Calculations on a Si dangling bond (backed by two O and one Si) with P in place of the Si near the interface of SiO2 on Si(110) (depth in a-SiO₂ = 1.4 Å, relative to interface 1) with HISS (remark: one site in one model; one charge is only metastable; the same calculation in HSE06 missed its lab check) yield a trap energy ET − EV for the +1/0 transition, referenced to the Si valence band of -0.18 eV.
Calculations on H_i near the interfaces of the HfO₂/SiO₂/Si(110) stack (0.1 Å into the amorphous SiO2 from interface 3, the second interface of SiO2 with HfO2, bonded to 1 O at charge +1, bonded to 2 Hf at charge -1) with HISS (remark: one site in one model; one charge is only metastable; the same calculation in HSE06 missed its lab check) yield a trap energy ET − EV for the +1/0 transition, referenced to the Si valence band of 2.61 eV.
With r²SCAN, we obtain for a Si vacancy near the interface of Si4O5N2 on Si(001) (1.8 Å into the Si from interface 2, at a site bonded to 4 Si) (remark: one site in one model; one charge is only metastable; includes a wider rearrangement of the stack; not converged with the cell's size; the same calculation in HSE06 missed its lab check) a trap energy ET − EV for the +2/+1 transition, referenced to the Si valence band of -0.42 eV, a trap energy ET − EV for the +1/0 transition, referenced to the Si valence band of -0.21 eV and a trap energy ET − EV for the -1/-2 transition, referenced to the Si valence band of 1.00 eV.